Simulation summary

Crystal & Functional & C-N distance in the transition state (breaking bond) [Å] & Magnitude of the transition state's imaginary frequency (rigid slab) [cm-1] & Net Bader charge on the adsorbate in the transition state [e] & Zero-point correction to the forward barrier [eV] \\
\hline
decomposition of adsorbed CH3CH(CH3)NCC to adsorbed CH3CH(CH3)N and adsorbed C2 on Co/Si-terminated CoSi2(110) & rev-vdW-DF2 & 1.92 & 405 & -2.71 & -0.08 \\
CH$_2$NH$_2$* → CH$_2$* + NH$_2$* on the Ni/Si-terminated NiSi(010) surface (b < a < c) & rev-vdW-DF2 & 2.43 & 248 & -1.29 & -0.17 \\
N-loss step HCN* → CH* + N* on the ScSi(010) slab (Sc/Si-terminated, bulk cell edges c < a < b) & rev-vdW-DF2 & 2.06 & 485 & -2.72 & -0.08 \\